Q: What does ωB97M-V//ωB97X-D3(BJ) give for the Sc + H⁻ dissociation channel of gas-phase ScH⁻ (remark: not checked against measurements)?
A: The 0 K dissociation energy is 2.15 eV.

Task: estimate the ωB97M-V//ωB97X-D3(BJ) result for the gas-phase dissociation C(OH)2⁺ → C(OH)⁺ + OH (remark: not checked against measurements).
Answer: 0 K dissociation energy 3.57 eV

Q: What does ωB97M-V//ωB97X-D3(BJ) give for the gas-phase dissociation GeCp2⁺ (in loosely held pieces) → GeCp + Cp⁺ (remark: not checked against measurements)?
A: The 0 K dissociation energy is 3.88 eV.

Task: estimate the ωB97M-V//ωB97X-D3(BJ) result for the gas-phase dissociation WOCl4(SMe2)⁺ (in loosely held pieces) → WOCl3(SMe2) + Cl⁺ (remark: not checked against measurements; DFT may falsely share the charge between the ion's pieces).
Answer: 0 K dissociation energy 6.41 eV

Task: estimate the ωB97M-V//ωB97X-D3(BJ) result for the gas-phase dissociation MoCl5(NMe3)⁺ (in loosely held pieces) → MoCl5 + NMe3⁺ (remark: not checked against measurements).
Answer: 0 K dissociation energy 0.44 eV

Task: estimate the ωB97M-V//ωB97X-D3(BJ) result for anion dissociation (WHF3⁻ → WHF2 + F⁻, gas phase) (remark: not checked against measurements; a ground state's spin is unsure).
Answer: 0 K dissociation energy 3.75 eV

Q: What does ωB97M-V//ωB97X-D3(BJ) give for OH⁺ formation by elimination of neutral CF3CO from gas-phase CF3COOH⁺ (parent molecule: trifluoroacetic acid) (remark: not checked against measurements)?
A: The 0 K dissociation energy is 6.25 eV.

Task: estimate the ωB97M-V//ωB97X-D3(BJ) result for Cl⁺ elimination from WOCl2⁺ in vacuum to yield WOCl (remark: not checked against measurements).
Answer: 0 K dissociation energy 8.88 eV

Q: What does ωB97M-V//ωB97X-D3(BJ) give for the gas-phase dissociation WOCl4(NCMe)⁺ → WCl4(NCMe)⁺ + O (NCMe: acetonitrile) (remark: not checked against measurements)?
A: The 0 K dissociation energy is 3.46 eV.

Task: estimate the ωB97M-V//ωB97X-D3(BJ) result for Ru(PH3)⁺ → Ru⁺ + PH3 (gas phase) (remark: not checked against measurements; an atom's spin-orbit lowering may be too small).
Answer: 0 K dissociation energy 1.88 eV

Q: What does ωB97M-V//ωB97X-D3(BJ) give for the reaction SiF2(NiPr2)⁺(g) → SiF(NiPr2)⁺(g) + F(g) (remark: not checked against measurements)?
A: The 0 K dissociation energy is 6.05 eV.

Task: estimate the ωB97M-V//ωB97X-D3(BJ) result for anion dissociation (AlBrI2⁻ → AlI2 + Br⁻, gas phase) (remark: not checked against measurements).
Answer: 0 K dissociation energy 2.49 eV

Task: estimate the ωB97M-V//ωB97X-D3(BJ) result for the gas-phase dissociation ZrCl3(NMe2)⁺ → ZrCl2(NMe2) + Cl⁺ (remark: not checked against measurements; a structure keeps a stray imaginary mode).
Answer: 0 K dissociation energy 9.44 eV

Q: What does ωB97M-V//ωB97X-D3(BJ) give for the gas-phase dissociation AlHMeCl⁺ → AlMeCl⁺ + H (remark: not checked against measurements)?
A: The 0 K dissociation energy is 0.60 eV.

Q: What does ωB97M-V//ωB97X-D3(BJ) give for the gas-phase dissociation Nb(OH)2⁺ → Nb(OH)⁺ + OH (remark: not checked against measurements)?
A: The 0 K dissociation energy is 5.08 eV.

Q: What does ωB97M-V//ωB97X-D3(BJ) give for the reaction WO2(OH)⁺(g) → WO(OH)⁺(g) + O(g) (remark: not checked against measurements)?
A: The 0 K dissociation energy is 5.98 eV.

Q: What does ωB97M-V//ωB97X-D3(BJ) give for rearranged CoH2F⁺ → CoHF + H⁺ (gas phase) (remark: not checked against measurements; unsure, as CCSD(T) disagrees)?
A: The 0 K dissociation energy is 7.04 eV.

Task: estimate the ωB97M-V//ωB97X-D3(BJ) result for the reaction InH2(OH2)⁺(g) → InH(OH2)⁺(g) + H(g) (remark: not checked against measurements).
Answer: 0 K dissociation energy 3.00 eV

Task: estimate the ωB97M-V//ωB97X-D3(BJ) result for F atom loss from gas-phase GeHFCl2⁻ to give GeHCl2⁻ (remark: not checked against measurements).
Answer: 0 K dissociation energy 3.50 eV

Task: estimate the ωB97M-V//ωB97X-D3(BJ) result for the gas-phase dissociation NCO⁻ → CN + O⁻ (parent molecule: the neutral radical of the isocyanato ligand) (remark: not checked against measurements; unsure, as CCSD(T) disagrees).
Answer: 0 K dissociation energy 8.18 eV

Task: estimate the ωB97M-V//ωB97X-D3(BJ) result for the gas-phase dissociation c-C5HF7⁻ → C5HF6 (SMILES F[C]1C(F)=CC(F)(F)C1(F)F) + F⁻ (parent molecule: 1,3,3,4,4,5,5-heptafluorocyclopentene) (remark: not checked against measurements).
Answer: 0 K dissociation energy 1.76 eV

Q: What does ωB97M-V//ωB97X-D3(BJ) give for the gas-phase dissociation InMe2(OH2)⁺ → InMe2 + H2O⁺ (remark: not checked against measurements)?
A: The 0 K dissociation energy is 7.64 eV.

Task: estimate the ωB97M-V//ωB97X-D3(BJ) result for the gas-phase dissociation YH2(NH2)⁺ (rearranged) → YH2⁺ + NH2 (remark: not checked against measurements).
Answer: 0 K dissociation energy 3.62 eV

Task: estimate the ωB97M-V//ωB97X-D3(BJ) result for the gas-phase dissociation HfCl(OH)3⁺ → Hf(OH)3 + Cl⁺ (remark: not checked against measurements).
Answer: 0 K dissociation energy 7.78 eV